Simulation summary

Within r2SCAN, antipolar Pbca-HfO2 with 25% of the host cations replaced by germanium (fully relaxed, single Hf24Ge8O64 SQS) (remark: not checked against measurements; the monoclinic phase is strongly distorted) is found to have a ΔE vs. monoclinic (P2_1/c) of 141.8 meV per formula unit.